Q: What does DFT-PBE give for Pb2ZrHfO6 in Pmm2?
A: The density is 8.765 g/cm³, the mean distance to the nearest neighbour is 2.116 Å, the lattice constant a is 4.156 Å, the lattice constant b is 5.897 Å, the lattice constant c is 6.031 Å and the mean distance from the Hf site to its 6 nearest neighbours is 2.102 Å.

Task: estimate the WC result for BaCuSF in P4/nmm.
Answer: volume 18.3 Å³/atom

Task: estimate the DFT-r2SCAN result for an ultrathin sheet of GeSb2Se4 (uniaxial ΔL/L0 = -2% along the in-plane direction orthogonal to a shortest lattice vector) (remark: doubtful).
Answer: electron affinity 4.56 eV

Task: estimate the PBE+D3+SOC result for CsCu3S2 in P-3m1 (ε = -4.5% along [1-100], all other strain components zero).
Answer: mean electron effective mass 0.45 m_e